Relaxed structures from a DFT study of these cases:
- an O vacancy with added H near the interface of monoclinic HfO2(001) on amorphous SiO2
- an O vacancy near the interface of monoclinic HfO2(001) on amorphous SiO2

They can include metastable forms and reference structures, such as a clean host or a free molecule. Learned potentials proposed many of the starting structures, and made any amorphous part.

A periodic cell (HHf50O177Si39, charge +3), relaxed in r2SCAN:
267
Lattice="11.4649 0 0 0.1224 11.5557 0 0 0 26.6217" pbc="T T T"
O 10.497 1.831 0.106
O 0.526 4.072 0.056
O 2.912 8.629 0.097
O 7.958 8.829 0.097
O 3.454 11.317 0.084
O 1.203 6.725 0.239
O 6.177 4.14 0.298
O 2.806 2.292 0.507
O 9.657 5.311 0.517
O 0.619 9.308 0.511
O 7.472 0.263 0.611
Hf 5.707 11.394 0.619
O 5.501 6.995 0.756
Hf 3.587 6.773 0.939
Hf 10.024 9.015 0.954
Hf 0.799 2.238 1.199
Hf 7.785 4.499 1.223
Hf 4.737 3.179 1.34
Hf 9.146 0.783 1.381
Hf 2.43 10.099 1.53
Hf 0.147 5.579 1.564
Hf 6.855 8.002 1.653
O 1.215 0.316 1.783
O 8.338 2.7 1.826
O 3.642 4.897 1.768
O 5.872 9.736 1.884
O 10.667 7.362 2.02
O 5.501 1.47 2.366
O 10.159 10.702 2.415
O 0.938 3.781 2.541
O 7.782 6.179 2.461
O 3.317 8.364 2.58
O 10.845 1.758 2.747
O 8.642 8.683 2.727
O 6.33 4.043 2.823
O 1.691 6.276 2.841
O 3.871 10.975 2.787
O 3.549 2.845 3.219
O 10.335 5.112 3.231
O 8.155 0.561 3.274
O 1.263 9.734 3.271
O 5.919 7.593 3.494
Hf 0.245 0.003 3.631
Hf 7.173 2.304 3.65
Hf 2.658 4.622 3.666
Hf 9.531 6.978 3.688
Hf 4.87 9.361 3.72
Hf 4.007 1.063 3.999
Hf 10.895 3.361 4.129
Hf 6.355 5.705 4.135
Hf 1.806 7.942 4.104
Hf 8.711 10.32 4.072
O 1.971 0.778 4.439
O 8.892 3.015 4.546
O 4.355 5.409 4.481
O 6.696 10.044 4.465
O 11.264 7.551 4.598
O 5.893 1.324 5.046
O 1.336 3.644 5.104
O 8.248 5.936 5.115
O 10.58 10.558 5.062
O 3.681 8.253 5.168
O 11.184 1.483 5.351
O 6.628 3.792 5.388
O 2.096 6.094 5.433
O 8.99 8.404 5.391
O 4.406 10.727 5.353
O 3.632 2.078 5.906
O 1.407 9.02 5.926
O 8.32 11.37 5.921
O 10.535 4.435 5.955
O 5.999 6.624 6.052
Hf 1.636 1.758 6.255
Hf 8.522 4.08 6.312
Hf 3.978 6.393 6.331
Hf 10.902 8.653 6.319
Hf 6.327 11.001 6.253
Hf 9.945 0.443 6.693
Hf 5.36 2.759 6.684
Hf 0.801 5.097 6.744
Hf 7.745 7.366 6.749
Hf 3.154 9.674 6.721
O 4.396 4.549 7.134
O 6.788 9.17 7.111
O 2.225 11.484 7.112
O 9.104 2.314 7.243
O 11.4 6.912 7.299
O 6.273 1.088 7.684
O 1.671 3.408 7.719
O 10.929 10.315 7.652
O 8.628 5.699 7.756
O 4.053 7.991 7.779
O 4.834 10.562 7.928
O 0.149 1.31 7.957
O 7.064 3.652 7.977
O 2.489 5.977 8.052
O 9.4 8.216 8.077
O 8.851 0.104 8.533
O 2.039 9.295 8.544
O 4.288 2.425 8.565
O 11.176 4.753 8.649
O 6.699 7.073 8.672
Hf 7.947 1.902 8.899
Hf 3.383 4.243 8.906
Hf 5.743 8.851 8.884
Hf 1.131 11.108 8.865
Hf 10.311 6.584 9.076
Hf 4.772 0.597 9.269
Hf 0.141 2.916 9.304
Hf 7.177 5.243 9.348
Hf 9.416 9.86 9.338
Hf 2.545 7.55 9.404
O 2.777 0.148 9.831
O 5.162 4.949 9.798
O 7.44 9.559 9.764
O 0.597 7.207 10.045
O 9.674 2.277 10.097
O 11.265 10.194 10.21
O 6.614 0.883 10.282
O 2.051 3.142 10.263
O 9.03 5.407 10.329
O 4.442 7.786 10.421
O 0.533 1.073 10.488
O 7.371 3.373 10.519
O 5.176 10.226 10.498
O 2.889 5.582 10.608
O 9.766 7.998 10.873
O 4.354 1.595 11.11
O 11.29 3.871 11.248
O 2.202 9.086 11.246
O 8.976 10.977 11.154
Hf 2.371 1.459 11.343
O 6.81 6.194 11.515
Hf 10.534 0.261 11.646
Hf 9.231 3.797 11.558
Hf 4.834 5.888 11.574
Hf 7.043 10.527 11.589
Hf 6.2 2.256 11.822
Hf 0.21 8.345 11.806
Hf 4.007 9.264 11.869
Hf 1.543 4.675 11.989
O 5.118 3.97 12.437
O 1.619 6.881 12.526
Hf 8.409 7.168 12.474
O 7.37 8.848 12.464
O 11.265 10.225 12.672
O 2.573 2.973 12.793
O 7.184 0.665 12.913
O 7.824 3.019 12.994
O 9.434 5.137 13.034
O 4.146 7.579 13.001
O 5.118 10.744 12.967
O 1.014 0.6 13.092
O 9.758 1.4 13.137
O 3.353 5.266 13.278
O 10.607 7.266 13.306
Si 3.993 3.401 13.542
O 4.907 1.882 13.559
O 0.512 4.891 13.626
Si 2.828 6.781 13.612
Si 8.269 1.625 13.743
H 1.147 1.299 13.754
Si 10.648 5.72 13.988
O 1.556 9.391 14.044
Si 4.863 0.32 14.157
Si 0.502 10.712 14.169
O 8.065 6.947 14.396
O 3.358 0.142 14.656
O 10.538 10.412 14.928
O 3.771 3.523 15.097
O 2.469 7.216 15.11
O 7.994 1.643 15.326
O 5.852 0.244 15.409
Si 1.828 8.656 15.518
O 1.163 11.511 15.496
O 10.485 5.446 15.56
Si 8.125 7.35 15.963
Si 2.679 11.244 15.998
O 9.174 8.568 16.138
O 0.401 8.582 16.228
Si 6.676 1.353 16.29
Si 10.479 9.474 16.254
O 2.864 9.644 16.259
O 6.652 7.764 16.421
O 5.812 2.717 16.503
Si 4.443 3.604 16.568
O 4.639 5.181 16.814
O 8.606 6.204 17.02
Si 10.098 5.596 17.149
O 3.088 0.479 17.259
O 3.336 3.051 17.593
O 4.401 7.727 17.608
O 10.442 10.36 17.575
O 7.043 0.723 17.712
O 11.215 6.584 17.784
Si 5.925 8.288 17.761
O 6.203 9.87 17.801
Si 3.984 6.185 17.925
O 2.377 6.062 17.955
O 10.098 4.313 18.161
Si 2.897 1.683 18.332
Si 6.958 10.985 18.704
O 1.358 1.678 18.776
Si 1.014 6.354 18.785
Si 10.049 10.546 19.131
O 6.482 7.679 19.162
O 8.429 10.576 19.25
O 4.694 5.74 19.307
O 3.925 1.475 19.527
O 10.633 0.348 19.621
Si 10.691 4.258 19.713
O 0.621 5.091 19.712
O 1.257 7.677 19.651
O 5.948 11.24 19.931
Si 0.316 1.411 20
Si 5.965 6.427 20.046
O 10.683 9.331 19.993
O 10.988 2.781 20.246
O 7.2 5.418 20.249
Si 0.675 8.872 20.544
O 1.77 10.08 20.486
Si 4.779 0.685 20.642
O 9.669 4.903 20.783
O 1.181 0.941 21.298
O 5.736 1.739 21.384
Si 8.214 5.001 21.445
O 5.399 6.837 21.513
Si 2.193 11.168 21.631
O 3.791 11.486 21.574
O 7.686 3.565 22.044
O 5.16 4.197 21.988
O 0.528 8.415 22.092
Si 6.187 2.979 22.29
Si 4.996 5.698 22.586
O 8.222 6.159 22.608
O 3.51 5.823 23.144
O 1.742 10.53 23.071
Si 0.758 9.267 23.44
O 6.037 2.409 23.816
O 5.978 5.816 23.872
Si 7.385 6.573 23.945
O 10.803 9.762 24.013
O 7.133 8.141 24.231
O 10.146 0.671 24.324
O 11.188 2.984 24.417
O 1.738 4.577 24.388
O 8.296 10.398 24.498
O 3.527 1.408 24.569
Si 3.228 5.124 24.577
O 1.357 8.325 24.609
O 10.763 5.524 24.752
Si 9.824 10.744 24.806
Si 4.823 2.391 24.854
O 4.182 3.86 24.957
Si 0.333 4.338 25.056
Si 11.085 1.605 25.196
O 8.176 6.005 25.256
Si 7.292 9.381 25.263
O 1.128 1.092 25.687
O 3.453 6.166 25.74
Si 9.703 6.212 25.749
O 5.958 10.166 25.702
Si 2.767 1.088 25.961
O 10.161 7.718 26.019
Si 1.409 8.196 26.201
O 5.242 1.798 26.336
O 9.98 10.767 26.437

A periodic cell (HHf50O177Si39, charge +3), relaxed in r2SCAN:
267
Lattice="11.4649 0 0 0.1224 11.5557 0 0 0 26.6217" pbc="T T T"
O 0.548 4.075 0.033
O 10.487 1.838 0.087
O 2.891 8.631 0.084
O 7.944 8.853 0.116
O 3.441 11.309 0.091
O 1.178 6.732 0.197
O 6.111 4.147 0.294
O 2.782 2.28 0.511
O 0.599 9.308 0.49
O 7.449 0.249 0.622
O 9.668 5.28 0.556
Hf 5.678 11.393 0.639
O 5.472 6.989 0.757
Hf 3.557 6.767 0.916
Hf 10.005 9.016 0.948
Hf 0.78 2.231 1.191
Hf 7.738 4.497 1.197
Hf 9.126 0.789 1.371
Hf 4.7 3.175 1.363
Hf 2.402 10.089 1.527
Hf 0.14 5.579 1.555
Hf 6.827 7.996 1.653
O 1.189 0.309 1.783
O 8.288 2.692 1.795
O 3.596 4.891 1.762
O 5.831 9.72 1.882
O 10.644 7.358 2.007
O 5.466 1.452 2.378
O 7.752 6.162 2.45
O 10.129 10.695 2.4
O 0.91 3.769 2.534
O 3.284 8.351 2.571
O 10.811 1.748 2.732
O 8.614 8.67 2.719
O 6.291 4.032 2.813
O 1.666 6.272 2.831
O 3.837 10.962 2.796
O 3.52 2.834 3.244
O 10.338 5.114 3.241
O 8.14 0.558 3.282
O 1.231 9.722 3.265
O 5.891 7.574 3.498
Hf 7.125 2.284 3.643
Hf 0.328 11.545 3.625
Hf 2.612 4.609 3.67
Hf 9.496 6.959 3.672
Hf 4.827 9.337 3.723
Hf 3.967 1.041 4.018
Hf 10.851 3.346 4.12
Hf 6.313 5.683 4.134
Hf 1.768 7.927 4.101
Hf 8.665 10.3 4.062
O 1.932 0.757 4.445
O 6.649 10.034 4.447
O 8.842 3.04 4.495
O 4.316 5.378 4.486
O 11.225 7.546 4.575
O 5.855 1.293 5.05
O 1.297 3.613 5.109
O 8.206 5.908 5.109
O 10.537 10.53 5.053
O 3.64 8.219 5.17
O 11.133 1.453 5.338
O 6.57 3.75 5.39
O 2.051 6.059 5.422
O 8.937 8.368 5.371
O 4.359 10.694 5.363
O 1.36 8.988 5.926
O 8.273 11.286 5.934
O 3.593 2.03 5.95
O 10.486 4.37 5.967
O 5.953 6.566 6.064
Hf 1.584 1.727 6.263
Hf 8.468 4.043 6.301
Hf 3.93 6.341 6.338
Hf 10.846 8.614 6.304
Hf 6.277 10.961 6.255
Hf 9.896 0.407 6.677
Hf 5.322 2.724 6.708
Hf 0.755 5.055 6.747
Hf 7.703 7.327 6.74
Hf 3.101 9.634 6.726
O 8.95 2.221 7.125
O 6.691 9.102 7.087
O 2.178 11.453 7.121
O 4.342 4.495 7.167
O 11.314 6.855 7.247
O 6.187 1.032 7.68
O 1.642 3.36 7.738
O 10.884 10.272 7.659
O 8.567 5.65 7.764
O 4.002 7.942 7.785
O 0.092 1.282 7.947
O 7.001 3.618 7.99
O 2.432 5.929 8.035
O 9.341 8.186 8.029
O 4.77 10.511 7.954
O 8.831 0.08 8.535
O 1.995 9.268 8.539
O 11.144 4.716 8.635
O 4.263 2.38 8.696
O 6.657 7.021 8.703
Hf 7.889 1.856 8.865
Hf 3.302 4.189 8.934
Hf 5.688 8.785 8.88
Hf 1.071 11.087 8.863
Hf 10.214 6.512 9.041
Hf 4.686 0.513 9.294
Hf 0.089 2.885 9.322
Hf 9.413 9.819 9.307
Hf 7.105 5.185 9.386
Hf 2.456 7.499 9.387
O 7.409 9.565 9.678
O 5.09 4.872 9.848
O 2.684 0.134 9.857
O 9.594 2.466 9.852
O 0.519 7.123 9.943
O 11.27 10.088 10.222
O 6.539 0.836 10.267
O 2.01 3.079 10.332
O 8.947 5.355 10.376
O 4.379 7.696 10.437
O 0.391 1.005 10.525
O 7.293 3.285 10.542
O 5.137 10.153 10.525
O 2.799 5.538 10.609
O 9.643 7.921 10.766
O 8.995 10.909 11.138
O 2.13 8.965 11.203
O 11.239 3.833 11.26
O 4.304 1.22 11.37
Hf 2.211 1.378 11.431
Hf 7.094 10.466 11.501
Hf 9.199 3.67 11.565
Hf 4.721 5.797 11.615
O 6.698 6.086 11.568
Hf 11.536 8.214 11.738
Hf 6.17 2.209 11.82
Hf 3.908 9.152 11.823
Hf 10.768 11.47 11.839
Hf 1.49 4.621 12.043
H 4.602 0.096 12.238
Hf 8.347 7.078 12.416
O 7.277 8.772 12.382
O 4.963 3.771 12.457
O 1.507 6.868 12.554
O 9.704 1.51 12.848
O 11.033 9.802 12.751
O 7.173 0.611 12.875
O 2.484 2.916 12.874
O 4.963 10.875 12.927
O 1.098 0.404 12.97
O 7.673 2.979 13.022
O 9.295 4.976 13.083
O 4.065 7.595 13.059
O 3.266 5.307 13.246
O 10.472 7.078 13.166
Si 3.916 3.198 13.622
Si 2.722 6.798 13.626
Si 8.292 1.597 13.651
O 0.424 4.816 13.655
O 4.618 1.666 13.842
Si 10.525 5.604 13.97
O 1.778 9.713 14.217
Si 4.914 0.159 14.423
O 8.109 7.035 14.373
Si 1.02 11.186 14.407
O 10.951 11.055 14.949
O 3.92 3.743 15.09
O 2.314 7.299 15.099
O 6.197 0.215 15.347
O 8.252 1.608 15.263
O 4.021 10.842 15.26
Si 1.623 8.707 15.533
O 8.974 9.253 15.486
O 1.671 0.359 15.641
O 10.351 5.408 15.557
Si 8.275 7.79 15.79
O 11.506 8.63 15.792
Si 10.407 9.841 15.929
Si 6.933 1.368 16.235
O 6.026 2.714 16.331
O 6.815 7.926 16.428
Si 2.912 11.017 16.432
Si 4.659 3.59 16.521
O 2.358 9.515 16.737
O 4.913 5.115 16.937
O 9.141 7.067 16.973
Si 10.29 5.934 17.1
O 3.572 2.851 17.434
O 10.36 10.402 17.418
O 0.244 6.592 17.52
O 4.61 7.701 17.648
O 3.383 0.225 17.69
O 7.207 0.788 17.698
Si 6.102 8.344 17.81
O 6.284 9.94 17.87
Si 4.258 6.15 18.011
O 2.674 5.957 18.111
O 10.009 4.798 18.252
Si 3.097 1.668 18.414
O 1.523 1.74 18.704
Si 7.052 11.082 18.726
Si 1.265 6.381 18.764
Si 10.126 10.599 19.009
O 6.686 7.742 19.208
O 8.519 10.654 19.275
O 10.761 0.398 19.431
O 4.978 5.748 19.389
O 1.423 7.742 19.599
O 4.034 1.758 19.7
Si 10.727 4.433 19.706
O 0.681 5.216 19.713
O 10.814 9.375 19.815
Si 0.391 1.504 19.853
O 6.005 11.404 19.903
O 11.018 2.871 19.953
Si 6.196 6.501 20.133
O 7.44 5.517 20.367
O 1.847 10.168 20.434
Si 0.78 8.937 20.456
Si 4.858 0.803 20.713
O 9.842 4.898 20.977
O 1.192 1.037 21.205
O 5.868 1.729 21.544
O 3.694 0.02 21.561
Si 8.37 5.029 21.6
O 5.559 6.886 21.581
Si 2.209 11.27 21.585
O 5.271 4.225 21.981
O 0.564 8.503 22.008
O 7.79 3.596 22.158
Si 6.283 3.024 22.387
Si 5.067 5.716 22.593
O 8.323 6.16 22.785
O 1.717 10.625 23.015
O 3.559 5.829 23.092
Si 0.759 9.334 23.382
O 6.077 2.507 23.922
O 5.994 5.79 23.923
O 10.787 9.788 23.956
Si 7.384 6.563 24.055
O 10.13 0.686 24.313
O 1.686 4.717 24.33
O 7.117 8.132 24.29
O 11.251 2.971 24.393
Si 3.209 5.166 24.533
O 8.283 10.398 24.49
O 3.539 1.403 24.577
O 1.353 8.395 24.568
O 10.673 5.474 24.759
Si 9.813 10.751 24.784
Si 4.806 2.423 24.888
O 4.095 3.863 24.938
Si 0.326 4.352 25.039
Si 11.091 1.602 25.182
Si 7.28 9.401 25.284
O 8.108 5.994 25.411
O 1.123 1.065 25.68
O 3.454 6.203 25.698
O 5.941 10.184 25.706
Si 9.677 6.189 25.797
Si 2.761 1.078 25.961
O 10.131 7.702 26.014
Si 1.393 8.21 26.163
O 5.208 1.81 26.367
O 9.973 10.766 26.414

A periodic cell (HHf50O177Si39, charge +3), relaxed in r2SCAN:
267
Lattice="11.4649 0 0 0.1224 11.5557 0 0 0 26.6217" pbc="T T T"
O 0.532 4.082 0.039
O 10.475 1.841 0.092
O 2.883 8.64 0.085
O 7.932 8.85 0.115
O 3.43 11.316 0.096
O 1.183 6.736 0.21
O 6.105 4.154 0.304
O 2.77 2.289 0.51
O 0.587 9.309 0.492
O 7.437 0.254 0.626
O 9.644 5.289 0.553
Hf 5.668 11.394 0.636
O 5.475 6.997 0.741
Hf 3.561 6.774 0.895
Hf 9.992 9.018 0.947
Hf 0.767 2.239 1.195
Hf 7.727 4.501 1.212
Hf 9.114 0.793 1.376
Hf 4.685 3.181 1.363
Hf 2.388 10.093 1.532
Hf 0.126 5.586 1.56
Hf 6.816 8.002 1.66
O 1.178 0.315 1.788
O 8.276 2.696 1.808
O 3.586 4.908 1.764
O 5.819 9.726 1.888
O 10.63 7.364 2.016
O 5.452 1.46 2.383
O 10.113 10.699 2.401
O 0.893 3.776 2.537
O 7.739 6.168 2.464
O 3.268 8.349 2.576
O 10.798 1.755 2.735
O 8.6 8.674 2.724
O 6.277 4.037 2.825
O 3.821 10.961 2.802
O 1.635 6.271 2.857
O 3.493 2.836 3.225
O 10.315 5.119 3.244
O 8.124 0.561 3.287
O 1.214 9.723 3.266
O 5.867 7.573 3.496
Hf 0.313 11.549 3.626
Hf 7.116 2.292 3.654
Hf 2.602 4.616 3.673
Hf 9.482 6.963 3.68
Hf 4.809 9.339 3.729
Hf 3.955 1.05 4.012
Hf 10.837 3.354 4.125
Hf 6.3 5.689 4.146
Hf 1.758 7.935 4.112
Hf 8.649 10.304 4.064
O 1.919 0.75 4.456
O 8.831 3.043 4.51
O 4.303 5.381 4.5
O 6.632 10.026 4.458
O 11.216 7.546 4.589
O 5.842 1.295 5.058
O 1.283 3.626 5.108
O 8.196 5.913 5.123
O 10.515 10.542 5.051
O 3.627 8.228 5.187
O 11.122 1.463 5.331
O 6.561 3.76 5.398
O 2.044 6.072 5.446
O 8.927 8.37 5.381
O 4.343 10.702 5.371
O 3.576 2.067 5.907
O 1.345 9.023 5.931
O 8.249 11.298 5.933
O 10.479 4.378 5.984
O 5.945 6.581 6.072
Hf 1.576 1.752 6.253
Hf 8.454 4.059 6.317
Hf 10.834 8.613 6.307
Hf 6.259 10.951 6.262
Hf 3.924 6.348 6.354
Hf 9.861 0.434 6.661
Hf 5.304 2.72 6.703
Hf 3.092 9.646 6.747
Hf 0.745 5.072 6.762
Hf 7.699 7.325 6.763
O 8.935 2.235 7.135
O 6.696 9.105 7.104
O 4.347 4.503 7.173
O 2.2 11.496 7.171
O 11.316 6.873 7.267
O 10.866 10.292 7.645
O 6.191 1.033 7.697
O 1.627 3.377 7.735
O 8.578 5.654 7.788
O 3.995 7.958 7.804
O 0.059 1.312 7.92
O 6.994 3.621 8.005
O 9.341 8.2 8.047
O 4.766 10.511 7.955
O 2.449 5.942 8.067
O 8.836 0.093 8.544
O 4.185 2.331 8.592
O 1.974 9.278 8.555
O 11.163 4.75 8.67
O 6.655 7.012 8.715
Hf 0.953 11.096 8.787
Hf 7.895 1.873 8.889
Hf 3.313 4.185 8.939
Hf 5.694 8.782 8.903
Hf 10.228 6.539 9.073
Hf 4.747 0.53 9.283
Hf 0.092 2.906 9.332
Hf 9.37 9.828 9.341
Hf 7.106 5.18 9.423
Hf 2.506 7.513 9.418
O 7.399 9.569 9.703
O 9.607 2.467 9.866
O 5.088 4.83 9.867
O 0.56 7.184 9.97
O 2.788 11.426 9.975
O 11.259 10.099 10.222
O 6.547 0.815 10.276
O 2.009 3.075 10.317
O 8.959 5.367 10.407
H 2.699 10.501 10.37
O 0.441 0.999 10.473
O 4.426 7.676 10.472
O 5.146 10.153 10.507
O 7.296 3.259 10.558
O 2.811 5.533 10.629
O 9.672 7.926 10.774
O 4.232 1.447 11.141
O 8.98 10.918 11.165
O 11.255 3.814 11.289
O 2.298 9.168 11.253
Hf 2.231 1.41 11.463
Hf 9.193 3.65 11.598
O 6.708 6.041 11.564
Hf 7.055 10.46 11.574
Hf 4.728 5.769 11.654
Hf 6.124 2.156 11.837
Hf 0.095 8.263 11.76
Hf 10.758 11.514 11.816
Hf 4.098 9.148 11.948
Hf 1.51 4.63 12.052
O 7.29 8.705 12.325
Hf 8.373 7.04 12.393
O 4.977 3.787 12.509
O 1.572 6.963 12.531
O 11.021 9.856 12.741
O 9.7 1.575 12.838
O 7.207 0.629 12.888
O 2.487 2.898 12.875
O 1.056 0.453 12.967
O 7.649 3.007 13.034
O 5.256 10.615 12.985
O 9.336 4.977 13.092
O 4.145 7.514 13.102
O 10.504 7.103 13.16
O 3.229 5.291 13.292
O 4.711 1.585 13.646
Si 3.943 3.103 13.609
Si 2.743 6.805 13.649
Si 8.29 1.642 13.666
O 0.469 4.89 13.66
Si 10.55 5.635 13.978
O 1.734 9.752 14.211
Si 5.018 0.056 14.283
O 8.151 7.026 14.358
Si 0.983 11.225 14.404
O 10.916 11.081 14.948
O 3.829 3.502 15.113
O 2.323 7.352 15.102
O 3.96 10.946 15.104
O 8.235 1.631 15.278
O 6.179 0.218 15.358
Si 1.642 8.766 15.541
O 8.99 9.246 15.492
O 1.624 0.411 15.634
O 10.383 5.422 15.561
Si 8.291 7.781 15.778
O 11.533 8.68 15.849
Si 10.405 9.867 15.946
Si 6.908 1.367 16.243
Si 2.941 11.105 16.348
O 6.008 2.722 16.353
O 6.822 7.915 16.395
Si 4.629 3.581 16.518
O 4.826 5.16 16.748
O 2.426 9.594 16.699
O 9.141 7.057 16.973
Si 10.305 5.939 17.108
O 10.339 10.449 17.427
O 0.25 6.609 17.533
O 3.47 0.329 17.571
O 3.596 2.972 17.576
O 4.619 7.707 17.62
O 7.191 0.789 17.709
Si 6.118 8.332 17.782
Si 4.262 6.146 17.922
O 6.314 9.925 17.858
O 2.684 5.979 18.111
O 10.032 4.796 18.254
Si 3.128 1.687 18.422
O 1.549 1.685 18.702
Si 7.055 11.073 18.728
Si 1.278 6.398 18.769
Si 10.126 10.616 19.023
O 5.06 5.654 19.232
O 6.701 7.706 19.17
O 8.522 10.666 19.296
O 10.767 0.403 19.469
O 1.439 7.757 19.605
O 4.036 1.703 19.73
Si 10.753 4.434 19.708
O 0.696 5.236 19.724
O 10.823 9.38 19.806
Si 0.42 1.496 19.863
O 11.071 2.877 19.948
O 6 11.355 19.911
Si 6.205 6.44 20.055
O 7.454 5.479 20.344
O 1.853 10.177 20.45
Si 0.785 8.948 20.459
Si 4.873 0.76 20.735
O 9.854 4.877 20.979
O 1.221 1.044 21.222
O 5.9 1.688 21.549
O 5.498 6.819 21.475
Si 8.377 5.016 21.589
Si 2.223 11.268 21.607
O 3.836 11.549 21.604
O 5.258 4.179 21.959
O 0.556 8.512 22.01
O 7.789 3.594 22.168
Si 6.288 2.999 22.382
Si 5.051 5.682 22.539
O 8.324 6.171 22.752
O 1.714 10.625 23.033
O 3.55 5.798 23.067
Si 0.751 9.335 23.387
O 6.072 2.497 23.923
O 5.99 5.8 23.857
Si 7.379 6.569 24.02
O 10.78 9.791 23.963
O 10.118 0.69 24.317
O 1.686 4.709 24.342
O 7.106 8.135 24.276
O 11.239 2.977 24.399
Si 3.211 5.164 24.522
O 8.273 10.398 24.493
O 3.529 1.409 24.58
O 1.34 8.39 24.572
O 10.674 5.483 24.761
Si 9.803 10.754 24.787
Si 4.801 2.424 24.889
O 4.103 3.869 24.944
Si 0.32 4.356 25.044
Si 11.079 1.606 25.186
Si 7.269 9.397 25.281
O 8.102 5.996 25.374
O 1.111 1.069 25.684
O 3.456 6.217 25.675
O 5.932 10.181 25.708
Si 9.661 6.191 25.788
Si 2.749 1.084 25.963
O 10.122 7.702 26.019
Si 1.384 8.213 26.167
O 5.2 1.813 26.37
O 9.961 10.769 26.418
